Simulation summary

Compound; System; Method; Work function [eV]
L21 Ru2MnSn; (111) face, terminated by half a plane of Ru over Mn; r²SCAN; 4.16